Computed values

At the G0W0 with the Bethe-Salpeter equation (from r2SCAN) level, Y<sub>2</sub>MoO<sub>6</sub> (I-42m, #121) (remark: estimated for the indirect exciton, with the direct one at 4.44 eV) shows a calculated G0W0+BSE optical gap of 4.23 eV.